Computed values

hybrid DFT (HSE06) predicts that Ti on Si's site next to a vacancy of Si in 4H-SiC (P63mc) (4H polytype, charge -3, spin 1/2, on the hexagonal site of Si and the quasi-cubic site of Si, about C1 symmetry, nucleus: C with 4 Si at 1.88 to 1.91 Å, 2.92 Å from the atom with the most spin) has an isotropic ¹³C hyperfine coupling a of 18.1 MHz, an axial ¹³C hyperfine coupling b (A∥ = a + 2b) of 3.62 MHz, a net spin on the atom (in its Voronoi cell) of 0.034 electrons, a net s spin on the atom (in its PAW sphere) of 0.003 electrons and a net p spin on the atom (in its PAW sphere) of 0.018 electrons.